## m-HfO2, palladium substituting for hafnium (Pd_Hf), charge -2, atom: Hf with 7 O at 1.95 to 2.28 Å, 4.0 Å from the defect
HSE06 ΔSCF on r2SCAN geometries results
remark: such values missed their lab check, which had only other elements; the frozen core may make Hf's shifts 10 to 20% too large
Hf 4f XPS chemical shift relative to the defect-free host: -0.77 eV

## m-HfO2(001)/a-SiO2 heterostructure, added Hf atom (bonded to 6 O at 1.92 to 2.23 Å; 1.1 Å into the amorphous SiO2 from the interface) at interstitial Hf (charge -2; 1.1 Å into the amorphous SiO2 from the interface) in a stack
PBEsol ΔSCF on HSE06 geometries results
remark: atoms' shifts narrowly missed their lab check; one small model of the interface; includes a wider rearrangement of the stack; atoms move off their sites; the frozen core made Hf's shifts 21% too large in test molecules; includes this model's interface dipole
Hf 4f CLS vs. the average BE in the defect-free m-HfO2 interior: -1.37 eV
Hf 4f initial-state BE shift relative to the average for atoms inside pristine monoclinic HfO2: -1.33 eV
total minus initial-state Hf 4f binding-energy shift, both referenced to the average inside monoclinic HfO2 without the defect: -0.04 eV